Calculated properties

crystal  space group  system  method  result
FeRh4Si2  R-3m  iron-site chromium (Cr_Fe), 1 in every 4 substituted  DFT (r2SCAN)  lattice constant a 4.070 Å; lattice constant c 19.98 Å; mean distance from the doped site to its 8 nearest neighbours 2.505 Å; change in volume per atom 0.132 %
BaHf2O5  C2/m  -  hybrid DFT (HSE06)  lattice constant a 18.31 Å; lattice constant b 4.091 Å; lattice constant c 9.819 Å